First-principles data

Formula  Symmetry  Case  Method  Remark  Result
zinc-blende BP  F-43m  -4.5% biaxial strain in the (111) plane  PET-OMAD-S (machine-learned potential)  -  E_strained − E_unstrained 64.45 meV atom⁻¹; half-trace of the in-plane stress tensor (compression negative) -21.38 GPa
monoclinic NiCo6Fe7  P2/m  ε_biax = +1% in the (001) plane, all other strains zero  MEAM (force field)  -  E_strained − E_unstrained 3.347 meV atom⁻¹; half-trace of the in-plane stress tensor (compression negative) 4.487 GPa
hexagonal VTa2N3  P-6  +1.6% [1-100] uniaxial strain  PBEsol  -  E_strained − E_unstrained 3.385 meV atom⁻¹; applied uniaxial stress (σ > 0 for tension) 6.436 GPa
trigonal Cd4SSeTe2  P3m1  under biaxial strain of +1.5% in the (0001) plane  PBE  -  E_strained − E_unstrained 2.830 meV atom⁻¹; half-trace of the in-plane stress tensor (compression negative) 1.018 GPa
orthorhombic K2Te3  Pnma  under biaxial strain of +1.5% in the (001) plane  PBE  -  E_strained − E_unstrained 1.348 meV atom⁻¹; half-trace of the in-plane stress tensor (compression negative) 0.357 GPa
O3-CoNaO2  -  +2.4% [1-100] uniaxial strain, lateral dimensions fixed  PET-OMAD-S+D3(BJ) (machine-learned potential)  -  E_strained − E_unstrained 5.405 meV atom⁻¹; applied uniaxial stress (σ > 0 for tension) 8.022 GPa
rhombohedral CoPtOSe  R3m  +2.25% [1-100] uniaxial strain, lateral dimensions fixed  MACE-MPA-0 (machine-learned potential)  doubtful: it relaxed to a cell whose proportions differ from the given one's by over 8%  E_strained − E_unstrained 1.786 meV atom⁻¹; applied uniaxial stress (σ > 0 for tension) 1.743 GPa
D022 Al3Ta  -  +1% [001] uniaxial strain  PET-OMat-S (machine-learned potential)  -  E_strained − E_unstrained 1.202 meV atom⁻¹; applied uniaxial stress (σ > 0 for tension) 2.284 GPa
AlCoPtNi  Pmmm  +1% uniaxial strain along [001]  EAM (force field)  -  E_strained − E_unstrained 0.235 meV atom⁻¹; applied uniaxial stress (σ > 0 for tension) 0.595 GPa
CdI2-type NiO2  -  under biaxial strain of +1% in the (0001) plane  PET-MAD-S 1.6+D3(BJ) (machine-learned potential)  -  E_strained − E_unstrained 2.739 meV atom⁻¹; half-trace of the in-plane stress tensor (compression negative) 4.245 GPa
tetragonal TiBaO3  -  -4.5% [001] uniaxial strain, lateral dimensions fixed  SevenNet-0 (machine-learned potential)  -  E_strained − E_unstrained 8.061 meV atom⁻¹; applied uniaxial stress (σ > 0 for tension) -4.739 GPa
monoclinic Hg7SeSTe5  Cm  under biaxial strain of +0.75% in the (001) plane  SCAN  -  E_strained − E_unstrained 0.848 meV atom⁻¹; half-trace of the in-plane stress tensor (compression negative) 0.567 GPa
TlTi5S8  C2/m  +2.4% biaxial strain in the (001) plane, other dimensions held  PET-OMAD-S (machine-learned potential)  -  E_strained − E_unstrained 9.533 meV atom⁻¹; half-trace of the in-plane stress tensor (compression negative) 3.362 GPa
monoclinic Mo2WHfN4  P2/m  applied [010]–[100] shear of +3%  PET-OMat-S (machine-learned potential)  -  E_strained − E_unstrained 4.158 meV atom⁻¹; τ 4.244 GPa
monoclinic Hg3S2Se  C2  under biaxial strain of +2% in the (001) plane  PBE+D3(BJ)  -  E_strained − E_unstrained 1.884 meV atom⁻¹; half-trace of the in-plane stress tensor (compression negative) 0.617 GPa
GaAl2PAs2  P3m1  -1% biaxial strain in the (0001) plane  PET-OMat-S (machine-learned potential)  -  E_strained − E_unstrained 2.294 meV atom⁻¹; half-trace of the in-plane stress tensor (compression negative) -1.639 GPa
hexagonal MoWS2Te2  P-6m2  under biaxial strain of +4.5% in the (0001) plane  PBE+D3(BJ)  -  E_strained − E_unstrained 49.14 meV atom⁻¹; half-trace of the in-plane stress tensor (compression negative) 8.135 GPa
orthorhombic Zn3Mg4O7  Imm2  under biaxial strain of +2% in the (010) plane  rigid-ion Morse (force field)  -  E_strained − E_unstrained 7.081 meV atom⁻¹; half-trace of the in-plane stress tensor (compression negative) 5.765 GPa
CV2  P-3m1  +0.75% biaxial strain in the (0001) plane  MACE-MPA-0 (machine-learned potential)  -  E_strained − E_unstrained 1.442 meV atom⁻¹; half-trace of the in-plane stress tensor (compression negative) 2.802 GPa
monoclinic AlGa2LuO6  Cm  under biaxial strain of -1.5% in the (001) plane  PBE  -  E_strained − E_unstrained 5.047 meV atom⁻¹; half-trace of the in-plane stress tensor (compression negative) -4.457 GPa
monoclinic IrTi7Si8  Pm  under biaxial strain of +0.5% in the (001) plane  MACE-MPA-0 (machine-learned potential)  -  E_strained − E_unstrained 0.481 meV atom⁻¹; half-trace of the in-plane stress tensor (compression negative) 1.063 GPa
orthorhombic MoWO6  Pmm2  +1.5% [100] uniaxial strain  PET-OMat-S (machine-learned potential)  -  E_strained − E_unstrained 4.581 meV atom⁻¹; applied uniaxial stress (σ > 0 for tension) 6.803 GPa
cubic TaKO3  Pm-3m  under biaxial strain of +1% in the (001) plane  PBE  -  E_strained − E_unstrained 3.389 meV atom⁻¹; half-trace of the in-plane stress tensor (compression negative) 4.375 GPa
orthorhombic NiFeB2  Amm2  under biaxial strain of -2.4% in the (001) plane  MACE-MPA-0 (machine-learned potential)  -  E_strained − E_unstrained 11.56 meV atom⁻¹; half-trace of the in-plane stress tensor (compression negative) -10.27 GPa
zinc-blende CdSe  F-43m  +3% uniaxial strain along [001]  PET-OMat-S (machine-learned potential)  -  E_strained − E_unstrained 2.321 meV atom⁻¹; applied uniaxial stress (σ > 0 for tension) 0.850 GPa
hexagonal ReSr3H7  P63/mmc  +1.5% [0001] uniaxial strain  MACE-MPA-0 (machine-learned potential)  -  E_strained − E_unstrained 0.782 meV atom⁻¹; applied uniaxial stress (σ > 0 for tension) 1.060 GPa
cubic SnZrSrBaO6  F-43m  under biaxial strain of +1% in the (001) plane  rigid-ion Morse (force field)  -  E_strained − E_unstrained 3.036 meV atom⁻¹; half-trace of the in-plane stress tensor (compression negative) 3.355 GPa
monoclinic TlNaSb2Se4  C2/m  +2% [001] uniaxial strain, lateral dimensions fixed  SevenNet-0 (machine-learned potential)  -  E_strained − E_unstrained 1.271 meV atom⁻¹; applied uniaxial stress (σ > 0 for tension) 0.727 GPa
Sn5STe4  I4/mmm  +1.5% uniaxial strain along [001]  PET-OMAD-S (machine-learned potential)  -  E_strained − E_unstrained 2.366 meV atom⁻¹; applied uniaxial stress (σ > 0 for tension) 1.660 GPa
ScGaN2  P-4m2  +3% uniaxial strain along [100]  revPBE  -  E_strained − E_unstrained 6.288 meV atom⁻¹; applied uniaxial stress (σ > 0 for tension) 4.836 GPa
cubic Ti2SrBaO6  Fm-3m  +0.5% [110] uniaxial strain  PET-OMAD-S (machine-learned potential)  -  E_strained − E_unstrained 0.270 meV atom⁻¹; applied uniaxial stress (σ > 0 for tension) 1.402 GPa
ScHf4N5  I4/m  -3% uniaxial strain along [110], other dimensions held  PBE  doubtful  E_strained − E_unstrained 18.00 meV atom⁻¹